Simulation summary

compound & space group & case & method & remark & surface energy per unit area [J m⁻²] \\
\hline
Al$_{3}$PAs$_{2}$ & P6$_{3}$mc, no. 186 & (10$\bar{1}$0) surface plane, 3.4-Å-thick slab & DFT-PBEsol & - & 0.65 \\
Sn$_{5}$S$_{6}$ & C2/m, no. 12 & (0 1 0) surface plane, 16.9-Å-thick slab & DFT-r2SCAN & - & 0.46 \\
Pd$_{3}$Ta & P6$_{3}$/mmc, no. 194 & (10$\bar{1}$0) surface plane, 14.2-Å-thick slab & GAM & doubtful: it includes the strain energy of another functional's geometry & 1.56 \\
Ga$_{2}$Ca$_{2}$Sr & I4/mmm, no. 139 & (1 0 0) surface plane, 9.7-Å-thick slab & DFT-HSE06 & doubtful: it includes the strain energy of another functional's geometry & 0.51 \\
MgCN$_{2}$ & Pnma, no. 62 & (0 1 0) surface plane, 6.5-Å-thick slab & DFT-r2SCAN & - & 0.76 \\
CdAs2 & P41212 & (001) surface, 15.4 Å film & r2SCAN+D3(BJ) & - & 0.48 \\
UNi2P2 & I4/mmm & (100) surface, 3.7 Å film & CHGNet 0.3.0 (machine-learned potential) & - & 1.08 \\
Ni2AuZn & Pmmn & (100) surface, 8.5 Å film & PET-OMat-S (machine-learned potential) & doubtful: the cells may differ in a second way, such as a distortion that only some of them made, so their differences needn't come from the stated change & 1.28 \\